With HSE06, we obtain for Pt$_2$CuAl (#47) (remark: without LO-TO splitting) a highest Γ-point phonon frequency of 300 cm^-1. Calculations on Mg$_4$PdAg$_2$ (#166) with PET-OMat-S (machine-learned potential) (remark: without LO-TO splitting) yield a highest Γ-point phonon frequency of 250 cm^-1.